Calculated properties

| compound | symmetry | case | functional | remark | result |
|---|---|---|---|---|---|
| Ir5TiMg2B2 | P4/mbm | Ag_Ir defect (4-fold site), 1/20 substitution | PBEsol | - | density of states within about 0.4 eV of the Fermi level 0.214 states/eV per atom |
| SnCd2Pb2Se5 | R-3m | (11-20) surface, 8.4 Å thick film | HSE06 | doubtful: it includes the strain energy of another functional's geometry | surface energy 0.18 J/m² |
| Ga3AlAs3Sb | R3m | (11-20) surface, 10.2 Å film | PBEsol | - | calculated smallest direct gap 0.823 eV |
| Ni6In2N | P4/mmm | - | PBEsol | - | density of states within about 0.4 eV of the Fermi level 0.750 states/eV per atom |
| SnPbMg2Se4 | Pmm2 | neutral Sn_Mg defect (site 1 of 2), 32 atoms per supercell | HSE06 | - | calculated widest gap near the Fermi level 0.717 eV; calculated gap between filled and empty levels 0.717 eV |
| AlSr2GeP | P2_1/m | (010) surface, 8.5 Å thick film | HISS | - | calculated band gap 0.75 eV |
| UNCl | P4/nmm | - | optPBE-vdW | - | largest spin moment on one atom 1.959 μB |
| Ga2SbP | Pmc2_1 | - | r2SCAN | - | energy of mixing from GaP and GaSb in the P63mc structure 52.30 meV/atom |